| formula | symmetry | case | theory | result | expt. |
|---|---|---|---|---|---|
| MoAs$_{2}$ | C2/m | biaxial ε$_{∥}$ = +0.8%, (001) plane | r²SCAN | density of states within about 0.2 eV of the Fermi energy 0.353 states/eV per atom; E$_{strained}$ − E$_{unstrained}$ 1.941 meV/atom; average in-plane normal stress (+ tensile, − compressive) 2.179 GPa | - |
| InS | R3m | at the lattice parameters of InSe | optB86b-vdW | calculated smallest valence-to-conduction band gap at the same k-point 0.326 eV | unstrained InS (β, orthorhombic): smallest direct gap 2.58 eV |
| LaGa2 | P6/mmm | - | vdW-DF2 | density of states within about 0.2 eV of the Fermi energy 0.566 states/eV per atom; average band velocity magnitude at E$_{F}$ 4.467 10⁵ m/s | - |
| ZnAu | R-3m | 1 + 1 superlattice | r2SCAN-L | density of states within about 0.4 eV of the Fermi energy 0.300 states/eV per atom | - |